First-principles data

| Formula | System | Method | Remark | Fermi-level-independent charge state in the band gap of amorphous InGa3Zn2O8 [e] |
|---|---|---|---|---|
| near-interfacial V_O defect containing 2 added F atoms, a-HfO2 on a-InGa3Zn2O8 | distance from interface 1 into the amorphous InGa3Zn2O8: 2.5 Å | r2SCAN meta-GGA | one site in one model; shallow levels aren't counted | 0.00 |
| an O vacancy near the interface of amorphous Al2O3 on amorphous InGa3Zn2O8 | 0.8 Å into the amorphous InGa3Zn2O8 from interface 2 | r2SCAN meta-GGA | one site in one model; shallow levels aren't counted; a lower structure may be missing | 2 |